First-principles data

PBEsol on rescaled r²SCAN geometries run on cobalt disilicide (No. 225), decohesion at a (111) layer of gallium atoms substituting for silicon, C1 fluorite type, Ga density 2.05 nm⁻² (1/4 planar primitive cells), cell kept neutral, split between atomic planes 1.53 Å apart, Si as the outermost layer on each side (remark: not checked against measurements) finished: change in relaxed ideal work of fracture per Ga atom (energy at the new surface minus that in the bulk, negative if embrittling) = -0.39 eV, relaxed (W_sep − W_sep,pure)/W_sep,pure = -3.7 %, ideal work of separation to form two relaxed surfaces = 3.29 J/m²